DFT results

compound	space group	system	functional	remark	largest spin moment on one atom [μB]
Fe2P2O7	C2/m	+1% uniaxial strain along [010]	TASK	-	3.762
orthorhombic RuF2Br2	#65	-	hybrid DFT (HSE06)	not the ground state	1.362